OsSn (space group P213), temperature: 300
functional: HSE06
lattice thermal conductivity in its best direction at 300 K by the Boltzmann equation in HSE06: 5.70 W/(m K)
mean lattice thermal conductivity with one isotope of each element at 300 K by the Boltzmann equation in HSE06: 5.77 W/(m K)
share of the heat-carrying phonons' scattering that is by four-phonon collisions at 300 K by the Boltzmann equation in HSE06: 3.9 %
free path beyond which half of the heat is carried at 300 K by the Boltzmann equation in HSE06: 31.4 nm
lattice thermal conductivity along a at 300 K by the Boltzmann equation in HSE06: 5.70 W/(m K)
lattice thermal conductivity along b at 300 K by the Boltzmann equation in HSE06: 5.70 W/(m K)

LiNi6Si4 (space group P-6m2)
functional: r2SCAN
plasma energy in r2SCAN: 3.32 eV
resistivity at 300 K of a square wire 8 nm wide in r2SCAN: 32.0 μΩ cm
phonon-limited resistivity at 77 K by Ziman's formula in r2SCAN: 3.32 μΩ cm
Drude lifetime of the electrons at 300 K in r2SCAN: 17.0 fs
rise of the phonon-limited resistivity with temperature at 300 K in r2SCAN: 0.384 % per K
ratio of the highest to the lowest resistivity by direction: 1.55

MgSn(BO3)2 (space group R-3)
functional: r²SCANh
calculated least direct gap: 5.84 eV
calculated band gap with spin-orbit coupling: 5.75 eV
density: 4.55 g/cm³
energy above competing phases: -21 meV/atom

Li2(OH)I (space group Pnma), (001) face
functional: r²SCAN+rVV10
surface energy: 0.3 J/m2

Sc3AlO6 (space group R-3)
functional: HSE06
formation energy: -3.6 eV/atom

LiLuTe2 (space group P3m1)
functional: Boltzmann equation in r²SCAN
ratio of the best direction's lattice thermal conductivity to the worst's at 300 K by the Boltzmann equation in r2SCAN: 1.69
lattice thermal conductivity in its worst direction at 300 K by the Boltzmann equation in r2SCAN: 3.07 W/(m K)
mean width of the phonons, as a share of their frequency, in r2SCAN at 300 K: 1.7 %
mean lattice thermal conductivity at 300 K by the Boltzmann equation in r2SCAN: 4.48 W/(m K)

KSnO2 (space group P-1)
functional: r²SCAN+rVV10
volume: 17 Å³/atom

silver metagermanate (space group P212121)
functional: r2SCAN
density: 6.49 g/cm³
energy above competing phases: 18 meV/atom
cohesive energy: 3.97 eV/atom

TiW3 (space group Fm-3m)
functional: derived from Eliashberg theory (on r²SCAN's linear response, with PBEsol's spin-orbit correction)
depairing current density without defects: 2.52 MA/cm²

CuIn3P2S2 (space group Fmm2), temperature: 300
functional: derived from AMSET without the carriers' screening of phonons (r²SCAN's bands fitted to HSE06's, with spin-orbit coupling), and from the phonons' Boltzmann equation (r²SCAN)
peak figure of merit with electrons at 600 K for the lattice scaled from 300 K: 0.0956

WMoC2 (space group Pmm2)
functional: r2SCAN
volume: 10 Å³/atom

Ag2CuTaTe4 (space group P-42m)
functional: r²SCAN+rVV10
bulk modulus: 27 GPa

Zr5CuIn3 (space group P63/mcm), gap: HSE06
functional: Meep, on PBEsol
mask's difference in best focus between two pitches: 6.8 nm
contrast of the mask's dense lines: 93.7 %

CaCuSb (space group P63/mmc), (11-24) face
functional: r2SCAN
surface energy: 0.8 J/m2

BaAgTeF (space group P4/nmm), temperature: 300
functional: Boltzmann equation in the hybrid HSE06
mean width of the phonons, as a share of their frequency, at 300 K by the Boltzmann equation in HSE06: 8.80 %

1T-rhodium ditelluride
functional: Meep, on r²SCAN+D4
wire-grid extinction ratio at 248 nm: 18.3 dB
wire-grid transmittance at 248 nm: 43 %

TlTeF5 (space group Pnma)
functional: r²SCAN+rVV10
bulk modulus: 24 GPa

La5CS4 (space group I4/m)
functional: Meep, on r²SCAN
wire-grid extinction ratio at 365 nm: 8.1 dB
wire-grid transmittance at 365 nm: 75 %

Ga2SiO5 (space group P-1), temperature: 300, grain: 20, mass of: Ga, mass: 27.0
functional: Boltzmann equation in r²SCAN, with Ga's mass set to 27
mean lattice thermal conductivity at 300 K by the Boltzmann equation in r2SCAN, with one element's mass changed: 11.19 W/(m K)
lattice thermal conductivity in its best direction at 300 K by the Boltzmann equation in r2SCAN, with one element's mass changed: 12.95 W/(m K)
lattice thermal conductivity in its worst direction at 300 K by the Boltzmann equation in r2SCAN, with one element's mass changed: 9.67 W/(m K)
ratio of the best direction's lattice thermal conductivity to the worst's at 300 K by the Boltzmann equation in r2SCAN, with one element's mass changed: 1.34
mean lattice thermal conductivity with one isotope of each element at 300 K by the Boltzmann equation in r2SCAN, with one element's mass changed: 11.22 W/(m K)
mean width of the phonons, as a share of their frequency, at 300 K by the Boltzmann equation in r2SCAN, with one element's mass changed: 1.45 %

V6C2N (space group P-31m), (2-1-11) face
functional: r2SCAN
surface energy: 2.8 J/m2

rock-salt manganese monoxide
functional: r²SCAN+U
net magnetic moment: 0.0 μB/atom

TiTc2Sb (space group Fm-3m), temperature: 300
functional: Boltzmann equation in r²SCAN
remark: without scattering by electrons; metallic, and in good metals electrons carry most of the heat; the lattice part leaves out scattering by electrons, so may be too high
mean lattice thermal conductivity at 300 K by the Boltzmann equation in r2SCAN: 24.33 W/(m K)
lattice thermal conductivity in its worst direction at 300 K by the Boltzmann equation in r2SCAN: 24.33 W/(m K)
ratio of the best direction's lattice thermal conductivity to the worst's at 300 K by the Boltzmann equation in r2SCAN: 1.00

wurtzite-kesterite Ag2ZnSiS4
functional: r²SCAN+rVV10
lattice thermal conductivity along a at 300 K by the Boltzmann equation in r2SCAN: 0.60 W/(m K)
lattice thermal conductivity along b at 300 K by the Boltzmann equation in r2SCAN: 0.55 W/(m K)
lattice thermal conductivity along c at 300 K by the Boltzmann equation in r2SCAN: 0.57 W/(m K)
free path beyond which half of the heat is carried at 300 K by the Boltzmann equation in r2SCAN: 10.7 nm
mean lattice thermal conductivity with one isotope of each element at 300 K by the Boltzmann equation in r2SCAN: 0.58 W/(m K)
share of the heat-carrying phonons' scattering that is by four-phonon collisions at 300 K by the Boltzmann equation in r2SCAN: 26.5 %

Na2ZnPtO4 (space group P2/m)
functional: Boltzmann equation in r²SCAN
share of the lattice thermal conductivity that is tunnelling between modes at 300 K by the Boltzmann equation in r2SCAN: 2.77 %
ratio of the best direction's lattice thermal conductivity to the worst's at 300 K by the Boltzmann equation in r2SCAN: 3.36
lattice thermal conductivity in its worst direction at 300 K by the Boltzmann equation in r2SCAN: 4.53 W/(m K)
mean width of the phonons, as a share of their frequency, at 300 K by the Boltzmann equation in r2SCAN: 1.94 %
mean lattice thermal conductivity at 300 K by the Boltzmann equation in r2SCAN: 8.77 W/(m K)